crystal	space group	system	theory	remark	result
gas-phase reaction MnI → Mn + I	-	-	a collision-limit estimate on r2SCAN-D4//PBE0-D3(BJ)	not checked against measurements	log10 of an upper bound on the high-pressure rate constant in s⁻¹ at 200 °C -15.7; log10 of an upper bound on the high-pressure rate constant in s⁻¹ at 300 °C -10.5; log10 of an upper bound on the high-pressure rate constant in s⁻¹ at 400 °C -6.9
thermal ALD Mo on Mo(110), pulse sequence Mo(CH2CHCH2)4 → HI → H2	-	doses: 10 Pa for 2 s then 100 Pa for 10 s then 100 Pa for 10 s, with 5 s purges	a mean-field microkinetic model on RPBE//rev-vdW-DF2 (worse than guessing on published processes)	this model missed its lab check; the precursor already loosens a ligand as it lands; the model has no sink for the precursor's carbon, so any that stays limits growth; no growth of Mo, with solid C favoured; that may be false, as this functional puts deposition too far uphill	net Mo GPC at 100 °C 0.00 atoms/nm²; net Mo GPC at 200 °C 0.00 atoms/nm²; net Mo GPC at 300 °C 0.00 atoms/nm²; net Mo GPC at 400 °C 0.0069 atoms/nm²
a 4-atom In cluster on a free monolayer of MoS2, with one top S in 16 missing	-	lowest form found, unreacted with the surface	DFT-PBEsol	the same calculation in r2SCAN+rVV10 missed its lab check; the flat form isn't level	cohesive energy per atom of the adsorbed cluster, including its bonding to the surface, vs. free atoms (positive = bound) 2.42 eV
monoclinic hafnia	P21/c	Au-on-Hf substitution (AuHf), spin-polarized, total moment 0 μB at charge state +1 and 1 μB at charge state 0, not the lowest-energy structure but a metastable one at charge state 0	DD-r2SCAN	one charge is never the lowest (negative U); the host also self-traps holes; such values missed their lab check	vertical emission energy for radiative hole capture at charge state 0 0.72 eV; optical ionization energy (vertical) for hole detrapping from charge +1 3.38 eV
amorphous indium gallium zinc oxide with an atomic ratio of In:Ga:Zn = 1:3:2	-	O atom (bonded to 1 In and 2 Ga at 1.86 to 2.05 Å), defect-free quenched configuration #5	DFT-r2SCAN	such values missed their lab check; a learned potential made the glass	electric quadrupole coupling constant C_Q of the O-17 nucleus 4.71 MHz; EFG asymmetry parameter η 0.58
reaction AlH(Cp)* → Al(Cp)* + H* on Al-terminated RuAl(100)	-	-	harmonic transition-state theory on RPBE//rev-vdW-DF2	-	lg(k_fwd/s⁻¹) at 200 °C 10.9; lg(k_fwd/s⁻¹) at 300 °C 11.4; lg(k_fwd/s⁻¹) at 400 °C 11.7; common logarithm of the rate constant of the back reaction in s⁻¹ per site, at 300 °C and unit coverages 12.5
three-Ga-backed N dangling-bond trap near the Al2O3-on-GaN(0001) interface	-	1.1 Å into the GaN from interface 2, the N face, (000-1), of GaN against Al2O3, total charge 0, reaction: N-H + H′2 → N-H′ + HH′	DFT-r2SCAN	one path at one site in one model; only H's modes are counted, with one too many at the saddle; not checked against measurements	zero-point energy contribution to the forward reaction barrier for hydrogen (¹H) -0.123 eV; zero-point energy correction to the forward activation energy, with deuterium -0.087 eV; ZPE correction to the reverse activation energy (H) -0.123 eV; ΔZPE‡_rev (D) -0.087 eV; zero-point energy contribution to ΔE of reaction, with hydrogen 0.000 eV; ΔE_ZPE (reaction, D) 0.000 eV
formation of CH3* and SiF2* from SiF2CH3* on (10-11)-oriented hexagonal MoSi2 with a terminating Si layer	-	-	rev-vdW-DF2	not checked against measurements	energy change of the surface reaction, each species adsorbed on its own -0.38 eV
O-deficient, La-doped monoclinic Hf0.5Zr0.5O2 (P21/c), 6.25% of cation sites holding La and 1.56% of O sites empty for charge neutrality	-	polar-phase (111) in-plane lattice, ε_∥ = 0%, this phase in its lowest-energy epitaxial orientation, single quasirandom Hf15Zr15La2O63 supercell	DFT (LDA)	not checked against measurements; the monoclinic phase is strongly distorted	relative energy (polar Pca2_1 film = 0) 63.4 meV per formula unit
Al2Ti intermetallic	Cmmm	Cl substituting for Al in an off-center position, Wyckoff 2d Al site, lattice parameter a smaller than b	RPBE + defect scattering theory	not checked against measurements	direction-averaged residual resistivity per atomic percent in the dilute limit 35.7 μΩ cm per at.%
SiF4 on clean NiSi(010) (Pnma setting, b the shortest axis)	-	non-dissociative adsorption, θ = 0.89 nm⁻²	r2SCAN+rVV10	the thin slab distorts; the surface is metastable, as it has a lower form; at best metastable, as a reacted form is lower in r2SCAN+rVV10	shortest adsorbate-surface F(ads)···Ni(surf) contact (non-bonded) 2.78 Å; largest adsorption-induced change in Si-F bond length 0.008 Å
NiAl	Pm-3m	free-standing 1.07 nm thick (111) film, 13 atomic layers, both faces Al-terminated, with 7.1 O atoms/nm² adsorbed in an ordered layer on the top face	PBEsol on rescaled r2SCAN geometries	-	Fermi-level DOS normalized per conductor atom 0.260 states/(eV atom)
aqueous conversion of [Si(C2O4)2(OH)(H2O)]⁻ (octahedral, singlet, ligand bound by 4 carboxyl O) to [Si(C2HO4)(C2O4)(OH)2]⁻ (trigonal bipyramidal, singlet, ligand bound by 3 carboxyl O, protonated at carboxyl O)	-	balanced by liquid water; ligand, in any protonation state: oxalate	ωB97M-V/SMD//B3LYP-D4 with no outer waters	not checked against measurements	standard free energy change ΔG° at 25 °C 11.3 kJ mol⁻¹
beta-Ga2O3 (010) (clean surface)	-	surface O atom (bonded to H and 2 Ga; 0.1 Å below the adsorbate-free surface's top heavy atom) beside reacted acetic acid (split into C2H3O2 (on Ga) and H (on O)), θ = 0.73 nm⁻²	r2SCAN on r2SCAN+rVV10 geometries	the surface is metastable, as it has a lower form; other products may be lower	initial-state Bader charge of O (no core hole) -1.32 e; Bader charge on core-ionised O, counting the hole's positive charge -0.86 e
one Xe atom on free-standing monolayer h-BN with a six-atom hole (one ring) whose 6 rim atoms each carry one H	-	-	transition-state theory on r2SCAN+rVV10	not checked against measurements; rough, by a factor of ten or more; no tunnelling	decadic logarithm of the sheet penetration rate (s⁻¹ per opening, from free gas at 1 bar, 25 °C) -43.1; log10(A/s⁻¹) for barrier crossing through the sheet, per pore, from the gas at 1 bar and 25 °C 5.5; decadic logarithm of the sheet penetration rate (s⁻¹ per opening, from free gas at 1 bar, 400 °C) -15.8; log10(A/s⁻¹) for barrier crossing through the sheet, per pore, from the gas at 1 bar and 400 °C 5.6
an isolated pair of neutral Ne and Sb atoms	-	lowest electronic state found, head-on collision, by centre-of-mass energy	scalar-relativistic MP2	not checked against measurements	minimum approach distance at an energy of 1000 eV 0.500 Å; minimum approach distance at an energy of 3000 eV 0.331 Å